We ran r2SCAN ΔSCF on r2SCAN+rVV10 geometries on an N atom (in C4H12NO3Si; bonded to 2 C and Si; accepting an H bond from O) of the adsorbed product of the step O-SiH2(NEt2)* + O3 → O-SiH(NEt2)(OOOH)* (earlier: SiH2(NEt2)2 binds at O-H and loses NEt2 as HNEt2) on OH-terminated α-cristobalite SiO₂(101) bearing 4.9 single Si–OH groups per square nanometer (surface coverage 0.61 nm⁻²) (remark: not checked against measurements; the product may have lower forms) and found that its ΔEB(N 1s) vs. N bonded to 2 C and Si in gas-phase SiH2(NEt2)2 is 0.82 eV, its initial-state part of the N 1s shift (relative to N bonded to 2 C and Si in gaseous SiH2(NEt2)2) is 1.44 eV and its final-state (screening) part of the N 1s shift (relative to N bonded to 2 C and Si in gaseous SiH2(NEt2)2) is -0.62 eV.
We ran r2SCAN ΔSCF on an N atom (bonded to 6 Ti at 2.13 to 2.14 Å; 3.0 Å from the defect's centre; 3.5 Å into the electrode from the electrode's outer plane that the polarization points away from) at an N vacancy (1.1 Å into the electrode from the electrode's outer plane that the polarization points towards) in a stack of TiN(111)/o-Hf₀.₅Zr₀.₅O₂/TiN(111) heterostructure with extra O at an areal density of 5.6 nm⁻² (remark: atoms' shifts narrowly missed their lab check; one small model of the interface; the oxide has a head-to-head domain wall) and found that its ΔBE (N 1s, same atom, with defect minus without) is 0.09 eV.
When N replacing O neighboring a Cu interstitial in baddeleyite-type hafnium(IV) oxide (charge 0, on the O site with 4 Hf at 2.14 to 2.25 Å, atom: N with 1 Cu at 1.92 Å and 4 Hf at 2.16 to 2.27 Å, part of the defect) is calculated with PBEsol ΔSCF on r2SCAN geometries (remark: such values missed their lab check), the N 1s core-level binding energy shift relative to substitutional N on the O site in charge state -1 is 0.87 eV.
We ran PBEsol ΔSCF on r2SCAN geometries on N replacing P neighboring a P-on-In antisite defect in zinc blende indium monophosphide in F4̄3m, no. 216 (charge 0, atom: N with 3 In at 2.12 Å, part of the defect) (remark: such values missed their lab check; one k-point can split like atoms by about 0.3 eV) and found that its N 1s core-level binding energy shift relative to substitutional N on the P site in charge state 0 is -1.19 eV.
When an N atom (bonded to 3 Si at 1.69 to 1.75 Å; 4.0 Å from the defect's centre; 0.4 Å into the amorphous Si4O5N2 from the interface) at a regular Si-Si bond with added 2 H (charge 0; 1.0 Å into the Si from the interface) in a stack of Si4O5N2 on Si(001) is calculated with r2SCAN ΔSCF on HSE06 geometries (remark: atoms' shifts narrowly missed their lab check; one small model of the interface; a bond of the stack has broken), the N 1s core-electron binding energy shift (ΔCEBE), zeroed at the interior average of the amorphous Si₄O₅N₂ film without the defect is -0.89 eV.
We ran r2SCAN ΔSCF on r2SCAN+rVV10 geometries on an N atom (in C9H24HfN3; bonded to 2 C and Hf, and to Al of the surface; one of 2 alike) of reacted Hf(NEtMe)4 (split into C9H24HfN3 (on Al and N) and C3H8N (on Al)) on bare AlN(101̄0) surface (surface coverage 0.59 nm⁻²) (remark: not checked against measurements; other products may be lower) and found that its N 1s BE shift with respect to N attached to 2 C and one Hf in gas-phase tetrakis(ethylmethylamino)hafnium is 0.79 eV, its initial-state N 1s CLS (ref. N bound to 2 C and Hf in TEMAH gas) is 1.73 eV and its contribution of final-state effects to the N 1s XPS shift relative to nitrogen bonded to 2 C and Hf in gaseous tetrakis(ethylmethylamido)hafnium is -0.94 eV.
We ran r2SCAN ΔSCF on r2SCAN+rVV10 geometries on an N atom (bonded to 2 C and Hf, and to Al of the surface) of intact adsorbed HfCp(NMe2)3 on uncovered (111) face of aluminum (surface coverage 0.91 nm⁻²) (remark: not checked against measurements; the hole is probably overscreened in this small cell) and found that its core-level N 1s binding-energy shift (relative to N bonded to 2 C and Hf in gaseous HfCp(NMe2)3, a mean over 3 such atoms, after adding the adsorbate-free surface's work function) is 0.59 eV and its final-state (screening) part of the N 1s shift (relative to N bonded to 2 C and Hf in gaseous HfCp(NMe2)3, a mean over 3 such atoms, after adding the adsorbate-free surface's work function) is -1.87 eV.
When an N atom (bonded to 2 C and Sn, and to Ti of the surface) of intact adsorbed Sn(NMe2)4 on bare TiN(100) surface (surface coverage 0.86 nm⁻²) is calculated with RPBE ΔSCF on r2SCAN+rVV10 geometries (remark: not checked against measurements; at best metastable, as a reacted form is lower), the N 1s BE shift vs. N bonded to 2 C and Sn in Sn(NMe2)4(g) (WF of adsorbate-free surface added) is -1.09 eV.
When an N atom (bonded to 2 C and Ta, and to Ni of the surface) of intact adsorbed Ta(NMe2)5 on bare NiSi(010), in the setting Pnma, whose b is the shortest axis (coverage 0.44 per nm²) is calculated with r2SCAN ΔSCF on r2SCAN+rVV10 geometries (remark: not checked against measurements; the thin slab distorts; the surface is metastable, as it has a lower form; at best metastable, as a reacted form is lower), the core-level N 1s binding-energy shift (relative to N bonded to 2 C and Ta in gaseous Ta(NMe2)5, a mean over 5 such atoms, after adding the adsorbate-free surface's work function) is 0.38 eV, the initial-state part of the N 1s shift (relative to N bonded to 2 C and Ta in gaseous Ta(NMe2)5, a mean over 5 such atoms, after adding the adsorbate-free surface's work function) is 2.19 eV and the final-state (screening) part of the N 1s shift (relative to N bonded to 2 C and Ta in gaseous Ta(NMe2)5, a mean over 5 such atoms, after adding the adsorbate-free surface's work function) is -1.81 eV.
When an N atom (in NH2; bonded to 2 H, and to 2 W of the surface) of the adsorbed product of the step NH3 → NH2* + H* (NH3 dissociates at a bond to H) on uncovered (110) face of tungsten (surface coverage 0.88 nm⁻²) is calculated with RPBE ΔSCF on r2SCAN+rVV10 geometries (remark: not checked against measurements; the product may have lower forms), the EB(N 1s) + Φ(adsorbate-free surface) − EB(N 1s of N bonded to 3 H in gas-phase NH₃) is -2.56 eV.
When N on As's site next to Se on As's site in zinc-blende GaAs in F-43m (charge +1, atom: N with 4 Ga at 2.03 to 2.09 Å, part of the defect) is calculated with r2SCAN ΔSCF (remark: such values missed their lab check; one k-point can split like atoms by about 0.3 eV), the N 1s core-level binding energy shift relative to substitutional N on the As site in charge state 0 is 0.29 eV, the N 1s BE shift due to initial-state effects, relative to the N-on-As defect at q = 0 is 0.28 eV and the core-hole screening contribution to the N 1s binding-energy shift with respect to substitutional N_As with charge 0 is 0.01 eV.
We ran PBEsol ΔSCF on r2SCAN geometries on Sc replacing Ga neighboring Sn replacing Ga in wurtzite gallium mononitride in P6₃mc, no. 186 (charge +1, atom: N with 2 Ga at 1.95 to 1.96 Å, 1 Sn at 2.03 Å and 1 Sc at 2.10 Å, 2.0 Å from the defect) (remark: such values missed their lab check) and found that its N 1s core-level shift relative to the perfect crystal is 0.40 eV.
We ran r2SCAN ΔSCF on r2SCAN+rVV10 geometries on an N atom (in C8H20N2OTa; bonded to 2 C and Ta) of the adsorbed product of the step O-Ta(NtBu)(NEt2)2* + H2O → O-Ta(NtBu)(NEt2)(OH)* + HNEt2 (earlier: Ta(NtBu)(NEt2)3 binds at O-H and loses NEt2 as HNEt2) on amorphous InGaZnO₄ surface at a coverage of 6.9 OH per nm² (surface coverage 0.86 nm⁻²) (remark: not checked against measurements; one small patch, and a learned potential made the glass; the surface is metastable, as it has a lower form; the product may have lower forms) and found that its ΔEB(N 1s) w.r.t. N bonded to 2 C and Ta in gas-phase Ta(NtBu)(NEt2)3 is -0.81 eV, its initial-state part of the N 1s shift (relative to N bonded to 2 C and Ta in gaseous Ta(NtBu)(NEt2)3) is 0.02 eV and its final-state (screening) part of the N 1s shift (relative to N bonded to 2 C and Ta in gaseous Ta(NtBu)(NEt2)3) is -0.83 eV.
When an N atom (bonded to 2 C and Hf, and to Si of the surface) of intact adsorbed Hf(NMe2)4 on non-crystalline Si₃N₄ with 4.3 F and 4.3 NH terminations per nm² (surface coverage 0.86 nm⁻²) is calculated with r2SCAN ΔSCF on r2SCAN+rVV10 geometries (remark: not checked against measurements; one small patch, and a learned potential made the glass; the surface is metastable, as it has a lower form), the N 1s CLS vs. the N site with one Hf and 2 C as bonded neighbours in gas-phase TDMAHf is 0.85 eV, the N 1s core-level shift in the initial-state approximation, referenced to N bonded to 2 C and Hf in gas-phase Hf[N(CH3)2]4 is 1.87 eV and the screening component of ΔEB(N 1s) vs. N bound to 2 C and Hf in TDMAH vapor is -1.02 eV.
We ran PBEsol ΔSCF on r2SCAN+rVV10 geometries on an N atom (bonded to H, C and Si, and to Zr of the surface) of intact adsorbed SiH2(NHtBu)2 on clean monoclinic ZrO₂(1̄11) slab (surface coverage 0.75 nm⁻²) (remark: not checked against measurements) and found that its core-level N 1s binding-energy shift (relative to N bonded to H, C and Si in gaseous SiH2(NHtBu)2) is -0.01 eV.
When an N atom (bonded to N and C) of intact adsorbed benzotriazole on TiO₂(001) (anatase, hydroxylated, terminal OH at 4.7 nm⁻²) (surface coverage 0.78 nm⁻²) is calculated with r2SCAN ΔSCF on r2SCAN+rVV10 geometries (remark: not checked against measurements; the real surface's full reconstruction is left out), the core-level N 1s binding-energy shift (relative to N bonded to N and C in gaseous benzotriazole) is 0.12 eV, the initial-state part of the N 1s shift (relative to N bonded to N and C in gaseous benzotriazole) is 1.48 eV and the final-state (screening) part of the N 1s shift (relative to N bonded to N and C in gaseous benzotriazole) is -1.36 eV.
When an N atom (bonded to 3 Si at 1.66 to 1.84 Å; 2.8 Å from the defect's centre; 0.9 Å into the amorphous Si3N4 from the interface) at an O vacancy (charge -2; 0.4 Å into the amorphous SiO2 from the interface) in a stack of SiO₂ film on Si₃N₄ is calculated with PBEsol ΔSCF on HSE06 geometries (remark: atoms' shifts narrowly missed their lab check; one small model of the interface; the carrier is trapped on other atoms nearby), the N 1s core-electron binding energy shift (ΔCEBE), zeroed at the interior average of the amorphous Si₃N₄ film without the defect is -1.90 eV, the initial-state N 1s CLS vs. the mean line of the defect-free a-Si₃N₄ interior is -1.90 eV and the N 1s binding energy shift arising from final-state effects, relative to the average line inside the amorphous Si₃N₄ in the absence of the defect is 0.00 eV.
When an N atom (bonded to 3 Si at 1.71 to 1.83 Å; 3.1 Å from the defect's centre; 0.4 Å into the Si from the interface) at an N vacancy with added 2 F (charge +1; 0.2 Å into the Si from the interface) in a stack of Si₃N₄/Si(001) stack is calculated with HSE06 ΔSCF (remark: atoms' shifts narrowly missed their lab check; one small model of the interface; includes this model's interface dipole), the N 1s core-electron binding energy shift (ΔCEBE), zeroed at the interior average of the amorphous Si₃N₄ film without the defect is 0.31 eV.
We ran r2SCAN ΔSCF on HSE06 geometries on an N atom (bonded to 2 Al at 1.90 to 1.96 Å and 2 Ga at 1.92 to 1.95 Å; 2.3 Å from the defect's centre; 5.9 Å into the Al0.25Ga0.75N from the interface at the N face (000-1) of Al0.25Ga0.75N) at interstitial H (charge -1; 4.6 Å into the Al0.25Ga0.75N from the interface at the N face (000-1) of Al0.25Ga0.75N) in a stack of Si₃N₄ on the polar planes of Al₀.₂₅Ga₀.₇₅N (remark: atoms' shifts narrowly missed their lab check; one small model of the interface) and found that its ΔBE (N 1s, same atom, with defect minus without) is -0.55 eV.
When S on N's site next to a vacancy of B in BN in F-43m (charge -2, atom: N with 3 B at 1.47 Å, 1.7 Å from the defect) is calculated with HSE06 ΔSCF on r2SCAN geometries (remark: such values missed their lab check), the N 1s core-level shift relative to the perfect crystal is -3.63 eV.
When an N atom (bonded to H, C and Si, and to Ta of the surface; one of 2 alike) of intact adsorbed SiH2(NHtBu)2 on adsorbate-free cubic-phase TaN(100) with structural distortion (surface coverage 0.65 nm⁻²) is calculated with PBEsol ΔSCF on r2SCAN+rVV10 geometries (remark: not checked against measurements; the thin slab distorts; the surface is metastable, as it has a lower form; the slab is probably too thin, so it may be 0.4 eV off; the hole is probably overscreened in this small cell), the core-level N 1s binding-energy shift (relative to N bonded to H, C and Si in gaseous SiH2(NHtBu)2, after adding the adsorbate-free surface's work function) is -0.31 eV.
When an N atom (bonded to 2 Al at 1.90 to 1.91 Å and 2 Ga at 1.95 to 1.97 Å; 3.2 Å from the defect's centre; 4.1 Å into the Al0.25Ga0.75N from the interface at the Ga face (0001) of Al0.25Ga0.75N) at an N vacancy (charge +1; 4.0 Å into the Al0.25Ga0.75N from the interface at the Ga face (0001) of Al0.25Ga0.75N) in a stack of Al₂O₃/Al₀.₂₅Ga₀.₇₅N(0001) is calculated with PBEsol ΔSCF on HSE06 geometries (remark: atoms' shifts narrowly missed their lab check; one small model of the interface; the glass has partly ordered), the ΔBE (N 1s, same atom, with defect minus without) is 0.32 eV, the N 1s chemical shift due to initial-state effects, relative to the same atom in the defect-free system is 0.44 eV and the screening part of the defect-induced N 1s core-level shift (same atom, with vs. without the defect) is -0.12 eV.
When an N atom (bonded to 1 H at 1.01 Å, 1 Al at 1.91 Å and 2 Ga at 1.97 Å; bonded to the added H; 6.1 Å into the Al0.25Ga0.75N from the interface at the N face (000-1) of Al0.25Ga0.75N) at interstitial H (charge +1; 5.1 Å into the Al0.25Ga0.75N from the interface at the N face (000-1) of Al0.25Ga0.75N) in a stack of SiO₂ on the polar planes of Al₀.₂₅Ga₀.₇₅N is calculated with HSE06 ΔSCF (remark: atoms' shifts narrowly missed their lab check; one small model of the interface), the shift in the nitrogen 1s core-electron binding energy from its mean inside the pristine Al₀.₂₅Ga₀.₇₅N is 1.25 eV.
We ran PBEsol ΔSCF on HSE06 geometries on an N atom (bonded to 3 Ga at 1.90 to 1.92 Å and 1 Hf at 2.61 Å; 0.0 Å from the defect's centre; 0.9 Å into the GaN from the interface at the N face (000-1) of GaN) at an N dangling bond (backed by three Ga) (charge -1; 0.9 Å into the GaN from the interface at the N face (000-1) of GaN) in a stack of HfO₂/GaN(0001) (remark: atoms' shifts narrowly missed their lab check; one small model of the interface) and found that its shift in the nitrogen 1s core-electron binding energy from its mean inside the pristine GaN is -1.00 eV, its nitrogen 1s chemical shift excluding final-state screening, referred to the average photoemission line inside the GaN without the defect is -0.90 eV and its final-state contribution to the N 1s binding-energy shift relative to the mean line inside defect-free GaN is -0.10 eV.
We ran r2SCAN ΔSCF on r2SCAN+rVV10 geometries on an N atom (in C9H17N2Zr; bonded to 2 C and Zr) of reacted ZrCp(NMe2)3 (split into C9H17N2Zr (on Mo and O) and C2H6N (on Mo)) on p(2×1)-O/Mo(110) (0.5 ML, threefold hollow) (surface coverage 0.89 nm⁻²) (remark: not checked against measurements; other products may be lower) and found that its core-level N 1s binding-energy shift (relative to N bonded to 2 C and Zr in gaseous ZrCp(NMe2)3, a mean over 3 such atoms, after adding the adsorbate-free surface's work function) is 0.22 eV, its initial-state part of the N 1s shift (relative to N bonded to 2 C and Zr in gaseous ZrCp(NMe2)3, a mean over 3 such atoms, after adding the adsorbate-free surface's work function) is 1.95 eV and its final-state (screening) part of the N 1s shift (relative to N bonded to 2 C and Zr in gaseous ZrCp(NMe2)3, a mean over 3 such atoms, after adding the adsorbate-free surface's work function) is -1.73 eV.
When an N atom (bonded to 4 Si at 1.84 to 1.88 Å; 1.8 Å from the defect's centre; 2.9 Å into the amorphous Si2N2O from the interface) at a Si dangling bond (backed by two N and one O) (charge +1; 3.6 Å into the amorphous Si2N2O from the interface) in a stack of Si₂N₂O/Si(001) stack is calculated with r2SCAN ΔSCF on HSE06 geometries (remark: atoms' shifts narrowly missed their lab check; one small model of the interface), the N 1s core-electron binding energy shift (ΔCEBE), zeroed at the interior average of the amorphous Si₂N₂O film without the defect is 1.81 eV.
We ran PBEsol ΔSCF on r2SCAN geometries on N replacing O neighboring Y replacing Zr in hafnium zirconate in Pc, no. 7 (polar orthorhombic phase, Hf and Zr in alternate (001) planes, charge +2, on the O site with 2 Hf at 2.04 to 2.13 Å and 1 Zr at 2.17 Å, atom: N with 2 O at 1.47 to 1.48 Å and 2 Hf at 2.11 to 2.27 Å, part of the defect) (remark: such values missed their lab check) and found that its N 1s core-level binding energy shift relative to substitutional N on the O site in charge state -1 is 5.91 eV.
We ran r2SCAN ΔSCF on r2SCAN+rVV10 geometries on an N atom (bonded to 3 C and Al) of intact adsorbed AlH3(NMe3) on surface-hydroxylated (0001) α-Al₂O₃ (areal density of bridging OH = 15.3 nm⁻²) (surface coverage 0.73 nm⁻²) (remark: not checked against measurements) and found that its core-level N 1s binding-energy shift (relative to N bonded to 3 C and Al in gaseous AlH3(NMe3)) is -1.65 eV, its initial-state part of the N 1s shift (relative to N bonded to 3 C and Al in gaseous AlH3(NMe3)) is -0.93 eV and its final-state (screening) part of the N 1s shift (relative to N bonded to 3 C and Al in gaseous AlH3(NMe3)) is -0.72 eV.
When an N atom (bonded to 4 Ga at 1.88 to 2.03 Å; 2.9 Å from the defect's centre; 3.2 Å into the GaN from the interface at the N face (000-1) of GaN) at interstitial H (charge +1; 5.2 Å into the GaN from the interface at the N face (000-1) of GaN) in a stack of Si₃N₄ on the polar planes of GaN is calculated with HSE06 ΔSCF (remark: atoms' shifts narrowly missed their lab check; one small model of the interface), the shift in the nitrogen 1s core-electron binding energy from its mean inside the pristine GaN is 0.87 eV.
We ran r2SCAN ΔSCF on r2SCAN+rVV10 geometries on an N atom (bonded to 2 H and C, and to Cu of the surface) of intact adsorbed tBuNH2 on uncovered (111) face of copper (surface coverage 1.14 nm⁻²) (remark: not checked against measurements) and found that its core-level N 1s binding-energy shift (relative to N bonded to 2 H and C in gaseous tBuNH2, after adding the adsorbate-free surface's work function) is -0.16 eV, its initial-state part of the N 1s shift (relative to N bonded to 2 H and C in gaseous tBuNH2, after adding the adsorbate-free surface's work function) is 2.72 eV and its final-state (screening) part of the N 1s shift (relative to N bonded to 2 H and C in gaseous tBuNH2, after adding the adsorbate-free surface's work function) is -2.88 eV.